Compound, Case, Theory, Result
"otherwise clean GaN(10-10), strained by +1.5% in its plane", "reaction H* + H* → H2(g) (recombinative desorption) at two bonded surface atoms (Ga-H and N-H), 1.35 nm² cell", r2SCAN+rVV10, transition-state Bader charge of the reacting Ga atom 1.63 e; transition-state Bader charge of the reacting N atom -1.60 e
unpassivated GaP(110) surface, "etch step CCl4(g) → CCl3 (near the surface, with no covalent bond to it) + Cl (on 1 Ga) (CCl4 breaking its C-Cl bond), 1.25 nm^2 surface supercell", r2SCAN+rVV10, transition-state Bader charge of the reacting Ga atom 1.01 e; transition-state Bader charge of the reacting C atom 0.47 e; transition-state Bader charge of the reacting Cl atom -0.51 e